Relaxed structures from a DFT study of HfCp2Me2 adsorbed on amorphous HfO2 with 6.7 OH per nm²

They can include metastable forms and reference structures, such as a clean host or a free molecule. Learned potentials proposed many of the starting structures, and made any amorphous part.

A slab (C12H30Hf29O63), relaxed in r2SCAN+rVV10 with the first 49 atoms held:
134
Lattice="11.0452 0 0 -0.3012 10.8186 0 0 0 34" pbc="T T F"
H 3.936 6.808 5
O 4.146 7.473 5.655
H 0.503 1.544 6.021
H 2.618 3.776 6.006
O 1.034 0.885 6.479
O 1.971 3.436 6.627
H 6.892 8.544 6.691
O 1.544 9.102 6.869
O 9.528 8.735 7.066
Hf 3.057 7.979 7.209
H 4.377 10.627 7.22
O 2.018 6.307 7.3
O 4.565 9.685 7.311
O 6.901 8.257 7.61
Hf -0.088 9.996 7.559
O 10.165 4.413 7.75
Hf 2.333 1.742 7.914
O 4.261 1.958 7.916
Hf 1.026 4.792 7.981
H 6.879 6.044 7.958
O 9.872 0.572 8.287
O 6.962 5.309 8.578
O 7.571 2.533 8.751
Hf 8.725 8.243 8.782
O 1.72 0.124 8.932
Hf 5.617 9.168 9.042
O 1.548 3.061 9.13
Hf 8.717 4.309 9.109
O 3.958 7.954 9.117
Hf 5.618 2.347 9.356
O 9.403 6.454 9.389
O 10.53 9.066 9.431
O 5.564 0.263 9.567
Hf 8.797 1.012 9.78
O 7.66 9.826 9.836
O 0.983 5.385 9.872
O 5.046 4.194 9.951
O 6.887 7.56 9.973
O 9.74 2.813 10.215
Hf 6.206 5.764 10.69
O 1.466 8.172 10.661
Hf 0.733 10.249 10.7
Hf -0.152 6.857 10.828
Hf 0.517 3.438 10.92
O 7.726 4.499 10.956
O 4.279 2.079 11.061
O 6.846 1.814 11.203
Hf 3.387 7.977 11.179
O 5.192 9.052 11.168
O 9.965 0.16 11.257
O 0.988 1.474 11.336
O 4.176 6.113 11.329
O 2.8 10.177 11.548
Hf 5.148 0.298 11.631
O 10.292 5.044 11.592
Hf 7.38 8.695 11.747
Hf 4.029 4.006 11.768
O 9.403 8.092 11.789
O 2.095 3.875 12.16
O 6.731 6.883 12.47
O 6.684 10.457 12.494
Hf 7.483 3.126 12.607
O 5.773 4.233 12.618
O 0.452 9.903 12.729
O 0.388 6.877 12.916
Hf 10.792 1.064 12.982
O 8.858 1.712 13.231
O -0.064 3.157 13.182
O 3.024 8.113 13.239
O 4.429 0.163 13.529
Hf 10.228 5.142 13.578
Hf 10.16 8.585 13.746
O 8.28 4.698 13.798
O 7.943 8.759 13.838
Hf 2.251 10.081 13.76
H 5.807 4.849 13.944
O 3.221 5.2 14.017
Hf 7.918 0.128 14.139
O 1.571 1.221 14.076
O 6.583 1.869 14.13
Hf 1.859 3.329 14.161
O 3.895 2.851 14.308
Hf 7.424 6.685 14.378
Hf 1.941 6.798 14.373
O 9.634 10.517 14.397
O 9.463 6.83 14.622
O 0.77 5.063 14.791
O 5.896 5.289 14.863
O 0.995 8.619 14.859
Hf 4.926 1.323 15.091
H 9.271 2.416 15.687
O 3.129 10.653 15.707
O 6.253 10.679 15.717
Hf 4.19 4.666 15.816
H -0.018 2.395 15.854
O 6.665 7.624 15.978
H 6.148 9.744 15.979
O 2.352 3.592 16.249
O 2.977 6.464 16.165
C 10.101 2.742 16.32
H 10.087 3.841 16.305
H 0.124 0.044 16.416
H 2.564 10.625 16.487
O 5.009 2.781 16.631
H 6.085 7.113 16.564
H 1.67 4.135 16.662
H 3.14 6.91 16.999
H 7.657 3.702 17.129
H 5.53 2.794 17.439
C 0.225 0.212 17.479
O 4.919 5.509 17.506
H 7.273 1.085 17.631
H 1.967 1.596 17.617
C 1.213 1 18.115
C 7.806 3.212 18.082
H 5.582 5.104 18.069
C 7.603 1.829 18.344
H 9.238 9.904 18.306
Hf 10.069 2.189 18.485
C 10.096 10.539 18.475
H -0.085 4.852 18.74
H 1.336 3.81 18.921
C 0.279 3.917 19.184
C 8.289 3.812 19.264
H 8.565 4.848 19.384
C 0.968 0.973 19.508
C 10.86 0.19 19.734
C 7.944 1.591 19.694
H 7.9 0.637 20.196
H 1.539 1.494 20.26
C 8.386 2.808 20.258
H 0.242 4.063 20.271
H 10.116 10.794 20.695
H 8.738 2.95 21.268

A slab (C12H30Hf29O63), relaxed in r2SCAN+rVV10 with the first 49 atoms held:
134
Lattice="11.0452 0 0 -0.3012 10.8186 0 0 0 34" pbc="T T F"
H 3.936 6.808 5
O 4.146 7.473 5.655
H 0.503 1.544 6.021
H 2.618 3.776 6.006
O 1.034 0.885 6.479
O 1.971 3.436 6.627
H 6.892 8.544 6.691
O 1.544 9.102 6.869
O 9.528 8.735 7.066
Hf 3.057 7.979 7.209
H 4.377 10.627 7.22
O 2.018 6.307 7.3
O 4.565 9.685 7.311
O 6.901 8.257 7.61
Hf -0.088 9.996 7.559
O 10.165 4.413 7.75
Hf 2.333 1.742 7.914
O 4.261 1.958 7.916
Hf 1.026 4.792 7.981
H 6.879 6.044 7.958
O 9.872 0.572 8.287
O 6.962 5.309 8.578
O 7.571 2.533 8.751
Hf 8.725 8.243 8.782
O 1.72 0.124 8.932
Hf 5.617 9.168 9.042
O 1.548 3.061 9.13
Hf 8.717 4.309 9.109
O 3.958 7.954 9.117
Hf 5.618 2.347 9.356
O 9.403 6.454 9.389
O 10.53 9.066 9.431
O 5.564 0.263 9.567
Hf 8.797 1.012 9.78
O 7.66 9.826 9.836
O 0.983 5.385 9.872
O 5.046 4.194 9.951
O 6.887 7.56 9.973
O 9.74 2.813 10.215
Hf 6.206 5.764 10.69
O 1.466 8.172 10.661
Hf 0.733 10.249 10.7
Hf -0.152 6.857 10.828
Hf 0.517 3.438 10.92
O 7.726 4.499 10.956
O 4.279 2.079 11.061
O 6.846 1.814 11.203
Hf 3.387 7.977 11.179
O 5.192 9.052 11.168
O 9.96 0.165 11.261
O 0.983 1.477 11.335
O 4.176 6.114 11.331
O 2.798 10.181 11.549
Hf 5.15 0.297 11.632
O 10.289 5.043 11.588
Hf 7.38 8.695 11.748
Hf 4.032 3.997 11.781
O 9.402 8.092 11.793
O 2.089 3.895 12.156
O 6.736 6.883 12.469
O 6.689 10.461 12.494
Hf 7.49 3.129 12.598
O 5.788 4.253 12.606
O 0.451 9.902 12.726
O 0.387 6.876 12.915
Hf 10.79 1.061 12.988
O -0.069 3.156 13.191
O 3.016 8.114 13.239
O 8.86 1.723 13.255
O 4.446 0.138 13.534
Hf 10.23 5.153 13.571
O 8.291 4.686 13.823
Hf 10.156 8.593 13.75
O 7.932 8.757 13.845
Hf 2.25 10.087 13.758
H 5.806 4.864 13.922
O 1.584 1.222 14.05
O 3.213 5.225 14.017
Hf 7.913 0.137 14.143
O 6.575 1.888 14.107
Hf 1.859 3.323 14.147
O 3.897 2.862 14.212
Hf 7.427 6.692 14.382
Hf 1.928 6.806 14.371
O 9.624 10.51 14.38
O 9.467 6.833 14.628
O 0.755 5.045 14.796
O 5.891 5.305 14.843
O 0.992 8.627 14.86
Hf 4.914 1.361 15.061
H 10.124 2.9 15.705
O 3.116 10.703 15.707
O 6.257 10.75 15.738
Hf 4.185 4.713 15.805
O 6.696 7.6 16.006
H 6.141 9.831 16.039
H 7.921 3.542 16.13
O 2.381 3.585 16.221
O 2.951 6.482 16.167
H 0.428 1.977 16.415
H 9.845 1.346 16.469
H 2.521 10.753 16.46
C 10.429 2.272 16.551
O 4.996 2.829 16.589
H 1.681 4.119 16.623
H 6.089 7.097 16.572
H 3.096 6.929 17.004
C 7.921 3.681 17.202
H -0.126 5.65 17.192
H 5.661 2.901 17.284
H 8.428 5.839 17.423
O 4.916 5.569 17.486
C 8.179 4.891 17.878
H 7.449 1.639 17.976
H 5.665 5.207 17.967
C 7.646 2.685 18.178
C 0.111 5.225 18.175
H 1.201 5.159 18.261
H 0.297 0.409 18.499
Hf 10.043 3.302 18.501
H 2.04 2.444 18.637
H 10.844 5.974 18.915
C 0.258 1.232 19.196
C 1.183 2.296 19.28
C 8.06 4.65 19.272
C 7.711 3.294 19.454
C 10.284 1.459 20.147
H 8.21 5.379 20.054
H 9.43 0.824 20.324
C 0.751 3.172 20.3
H 7.553 2.801 20.401
H 1.237 4.09 20.591
C 10.59 2.666 20.833
H 10.01 3.11 21.628
